Simulation summary

ωB97M-V/C-PCM//B3LYP-D4 gives the aqueous cleavage of the Si-O bond of Si(OSiH3)F2-OSiH3 (a cluster model of SiO2) by HF2⁻ with NH4⁺ (3 further explicit waters, etchant at 1 mol/L, its parts already together, associative path) (remark: this method missed its lab check; the change with temperature is unreliable) a log10 of the Eyring rate per bond in s⁻¹ (80 °C, 1 mol/L of preassociated etchant) of 5.0.

LAK on r²SCAN geometries gives an In atom (bonded to 5 O at 2.03 to 2.20 Å) (the higher in coupling of 2 such) in a-InGaZnO<sub>4</sub> (cooling rate 270 K/ps) (non-defective cell, melt-quench realization 3) (remark: such values missed their lab check, which had only other elements; a learned potential made the glass) a quadrupole coupling C_Q of ¹¹⁵In of 215 MHz.

ωB97X-D3(BJ) predicts that an intermediate in the gas-phase ligand-exchange reaction BCl<sub>3</sub> + AlI<sub>3</sub> → BCl<sub>2</sub>I + AlClI<sub>2</sub> (singlet, both breaking and forming bonds present) has an entropy at 298 K and 1 bar relative to the separated reactants of -157.3 J/(mol K) and a total Hirshfeld charge on the first reactant's atoms of -0.08 e.

optB88-vdW//rev-vdW-DF2 predicts that the reaction MoO(C2H5)Cl2* → MoOCl2* + C2H5* on Mo(110) (remark: this method puts whole depositions too far uphill) has a reaction energy (each species adsorbed separately) of -0.26 eV.

r²SCAN ΔSCF predicts that Mg at the Cu position (MgCu) in Cu<sub>2</sub>O (cuprous oxide) (space group Pn-3m) (charge +1, atom: Cu with 2 O at 1.86 Å and 1 Cu at 2.32 Å, 5.1 Å from the defect) (remark: such values missed their lab check, which had only other elements) has a core-level Cu 2p binding-energy shift (relative to the perfect crystal) of 0.67 eV, an initial-state part of the Cu 2p shift (relative to the perfect crystal) of 1.02 eV and a final-state (screening) part of the Cu 2p shift (relative to the perfect crystal) of -0.35 eV.

transition-state theory on r²SCAN+rVV10 predicts that the reaction Si-H + H2S → Si-SH + H2 of one molecule with one Si-H bond in a-SiCN:H (39 at.% H, Si<sub>36</sub>N<sub>22</sub>C<sub>28</sub>H<sub>54</sub>) (one typical bond, r(Si–H) = 1.5 Å, CN(attacked Si) = 1 H + 1 N + 2 C, CN(leaving H) = 1 Si) (remark: not checked against measurements; the glass is a bond-switching model; may be several orders of magnitude too high; no tunnelling or back reaction) has a log10 of the rate constant in s⁻¹ (once the molecule is beside the bond, 25 °C) of -23.6 and a log10 of the rate per bond in s⁻¹ (in equilibrium with the gas at 1 bar, 25 °C) of -23.8.

optB88-vdW//rev-vdW-DF2 gives the dissociation of adsorbed CH<sub>3</sub>C(CH)O into adsorbed CH<sub>3</sub>C(C)O and H on Ni(111) (remark: not checked against measurements) a reaction energy (each species adsorbed separately) of 0.02 eV.

DFT-r2SCAN predicts that fcc Rh symmetric tilt Σ5 (310)/[001] GB with Mo solute (optimal segregation site, A = 0.91 nm² per solute atom) has a shortest Mo-Rh distance from the solute of 2.60 Å, a Bader charge of the Mo solute of 1.10 e and a Voronoi volume of the Mo solute of 13.5 Å³.